Simulation summary

Q: What does HSE06, on the structure from r2SCAN, of the electrons alone, at long wavelengths give for Lu4Nb2O11 (lutetium niobium oxide) (space group R32)?
A: The n (HSE06) is 1.914 and the HSE06 birefringence is 0.047.

Task: estimate the DFT (r2SCAN) result for scandium chloride (space group Pm-3m).
Answer: calculated electronic band gap 3.06 eV

Q: What does the Bethe-Salpeter equation (on r2SCAN's bands) give for NaHgVO4 (sodium mercury vanadium oxide) (space group Cmcm)?
A: The BSE binding energy of the lowest singlet exciton is 1.088 eV and the energy of the lowest singlet exciton relative to the lowest triplet is 173.9 meV.

Q: What does DFT (r2SCAN) give for K2Mg3AgSb3 (potassium magnesium silver antimonide) (space group P-62m)?
A: The net magnetic moment μ is 0.00 μB/atom.